Calculated properties

crystal	space group	theory	result	observed
K2NbP2	Ibam	r2SCAN+rVV10	density 2.63 g/cm^3; formation energy with respect to competing phases 95 meV per atom; cohesive energy (E$_{coh}$) 3.80 eV per atom	-
YNi2Ir3	P6/mmm	r²SCAN	density 13.89 g/cm^3; formation energy with respect to competing phases 11 meV per atom; cohesive energy (E$_{coh}$) 6.24 eV per atom; N(E$_{F}$) 0.77 per eV per atom	-
LaPtSi	P63/mmc	r²SCAN	density 8.94 g/cm^3; cohesive energy (E$_{coh}$) 5.98 eV per atom; N(E$_{F}$) 0.812 per eV per atom	-
rhombohedral Bi2Se3	R-3m	r2SCAN+D4	density 7.41 g/cm^3; formation energy with respect to competing phases -73 meV per atom	density = 7.51 g/cm³ (tetradymite)
CaRhH	P4/mmm	r²SCAN	density 5.57 g/cm^3; cohesive energy (E$_{coh}$) 3.81 eV per atom; N(E$_{F}$) 0.259 per eV per atom	-
LiZn$_{2}$ intermetallic	I4/mmm, #139	r²SCAN	density 5.51 g/cm^3; cohesive energy (E$_{coh}$) 1.65 eV per atom; N(E$_{F}$) 0.227 per eV per atom	-
LiCaNi2N2	P-4m2	r²SCAN	density 4.21 g/cm^3; cohesive energy (E$_{coh}$) 4.24 eV per atom; N(E$_{F}$) 0.409 per eV per atom	-
B1 ZrN	-	r²SCAN	density 7.25 g/cm^3; formation energy with respect to competing phases -124 meV per atom; N(E$_{F}$) 0.33 per eV per atom	density = 7.29 g/cm³